First-principles data

With r2SCAN meta-GGA, we obtain for Hf3 Mn2 Ru1 (Cmmm, No. 65) a magnetisation μ_0M of 0.24 T and a degree of spin polarisation at the Fermi energy of -47 %.
Calculations on Zr5Bi (P-62m) with r2SCAN meta-GGA yield a magnetisation μ_0M of 0.010 T and a degree of spin polarisation at the Fermi energy of -1 %.
Calculations on Ba2La4CuPtO10 (Cmmm) with r2SCAN meta-GGA yield a magnetisation μ_0M of 0.042 T.
With r2SCAN+rVV10, we obtain for Ba1 Sb1 Sc1 (I4/mmm, No. 139) a magnetisation μ_0M of 0.11 T and a degree of spin polarisation at the Fermi energy of 67 %.